Simulation summary

[B3LYP] monoclinic AlInGa4P4Sb2 (C2): mean atomic volume = 25 Å³/atom
[rev-vdW-DF2+U] KCoO2 (P4/nmm) (remark: not the ground state): highest spin moment of any atom = 3.019 μ_B
[PBEsol] monoclinic InB3P2Sb2 (C2): ΔEf = 0.2 eV/atom
[r²SCAN] tetragonal BaMgZnGa2 (I-4m2), uniaxial strain ε = +1% along [110] (remark: without LO-TO splitting): highest-frequency Γ mode without LO–TO splitting = 228 1/cm